HSEsol gives CdIn₂SnAs₄ (I-42m) a calculated minimum direct energy gap of 0.32 eV, a calculated fundamental gap including spin–orbit effects of 0.22 eV, a ρ_calc of 5.72 g/cm^3 and an energy relative to competing phases of 1 meV atom⁻¹.

the study of a defect (r2SCAN, against HSE06's band edges, with one trapped carrier's self-interaction removed) predicts that Li on Mg's site in MgO (Fm-3m) has an energy of formation of the defect with the Fermi energy at the gap centre, in the growth limit that favours it of -0.76 eV.

r2SCAN gives Al2SeO6 (P42/mnm) a volume per atom of 8.9 Å3/atom.

r2SCAN gives the (110) surface of tetragonal SiS2 (I-42d) a surface energy σ of 0.67 J/m².

HSE06 gives Ag₂HgSiO₄ (Fmm2) a calculated minimum direct energy gap of 1.43 eV, a calculated fundamental gap including spin–orbit effects of 0.99 eV, a ρ_calc of 7.22 g/cm^3 and an energy relative to competing phases of 64 meV atom⁻¹.

r2SCAN gives LaInS3 (Pnma) a ρ_calc of 5.23 g/cm^3, an energy relative to competing phases of 20 meV atom⁻¹ and an E_coh of 4.67 eV per atom. When LaInS3 (orthorhombic, Pbam) is measured, the density is 4.71 g/cm³ (X-ray density).

r2SCAN predicts that TiAl2 (Cmmm) has a calculated bandgap of 0.00 eV.

HSE06 gives BaMg2P2 (P-3m1) an E_f of -1.07 eV per atom.